{"compound": "TaNb3Bi4", "space_group": "C2", "method": "GGA-PBEsol", "volume [Å³ per atom]": 22.8}